CaTb3Y12N16 (Im-3m)
functional: r²SCAN
E_form: -1.87 eV per atom

NbNiP (Pnma)
functional: r²SCAN
E_form: -0.91 eV per atom